DFT results

| Formula | Symmetry | Functional | Formation energy per atom [eV atom⁻¹] |
|---|---|---|---|
| CaIn2S3O | Cm | HSE06 hybrid DFT | -1.29 |
| Al3SbS4Se2 | Cm | r2SCAN meta-GGA | -0.89 |
| Ga2Li2SSe3 | C2, No. 5 | DFT (PBEsol) | -0.93 |
| GeSi3C6 | Cm | PET-OMAD-S (machine-learned potential) | 0.49 |
| AgTi6Sb2 | P-62m, No. 189 | optB86b-vdW | -0.24 |
| GaIrRuMg | F-43m, No. 216 | r2SCAN meta-GGA | -0.30 |
| ThCr2Si2-type BaRh2As2 | I4/mmm | SevenNet-l3i5 (machine-learned potential) | -0.84 |
| V5Ge | Cmmm, No. 65 | PET-OMat-S (machine-learned potential) | -0.18 |